First-principles data

Formula  System  Theory  Remark  Result
amorphous SiO2 with 4.1 OH per nm²  reaction O-[C4H12NSi]* + HfCl4 → O-HfCl3* + [C4H12NSi]Cl at a full inhibitor layer of bis(dimethylamino)dimethylsilane (bound by SiMe2(NMe2)2 + H* → SiC4H12N* + C2H7N; 2.1 per nm²), 1.45 nm² cell  ωB97M-V//r2SCAN+rVV10  not checked against measurements; from a constrained structure, not a true saddle; one patch of a glass that a learned potential made; the slab has a lower form  apparent barrier (transition state vs. separated reactants) 0.09 eV; E$_{TS}$ − E$_{IS}$, with the adsorbed state as initial state (IS) 1.45 eV
clean Ru(0001)  reaction Hf(MeCp)2Me(OMe) → Hf(MeCp)2(OMe)* + Me* (Hf(MeCp)2Me(OMe) = methoxo(methyl)bis(methylcyclopentadienyl)hafnium) at a full inhibitor layer of butanethiol (bound by BuSH → C4H9S* + ½ H2; 5.7 per nm²), 1.57 nm² cell  optB88-vdW//r2SCAN+rVV10  not checked against measurements; a surface atom is drawn up, over an unknown barrier; from a constrained structure, not a true saddle; the inhibitors move aside, over an unknown barrier  apparent barrier (transition state vs. separated reactants) 5.63 eV; E$_{TS}$ − E$_{IS}$, with the adsorbed state as initial state (IS) 6.46 eV; shift of the transition-state energy by the inhibitor, inhibited less uninhibited surface, each at its best site 6.94 eV